orthorhombic intermetallic V11Ir(001) slab (Immm), 18.7-Å-thick slab; r2SCAN; work function 4.85 eV
Pd3Te, (110) film, about 14 Å thick, with Pt for the outermost Pd; PBEsol (remark: doubtful: the cells may differ in a second way, such as a distortion that only some of them made, so their differences needn't come from the stated change); work function 4.56 eV
BaMnFeP2 (barium manganese iron phosphide), (100)-oriented film, thickness ~8 Å, V replacing the outermost Mn atoms; PBEsol; work function 3.80 eV
monoclinic HfTiGe4 (hafnium titanium germanide) (C2/m), (110) facet, 11.8-Å-thick slab; PBEsol; work function 4.36 eV